First-principles data

[ωB97M-V/SMD//B3LYP-D4] transformation of H2O2 plus SiF2(OH)(NHSiH3) into SiH3(NH2) plus SiF2(OH)(OOH) under aqueous conditions, 1 M undissociated species in pure water, implicit solvent only (remark: checked against only a few measurements): Gibbs energy of reaction at 25 °C = 2.9 kJ/mol, electronic energy of reaction = 5.7 kJ/mol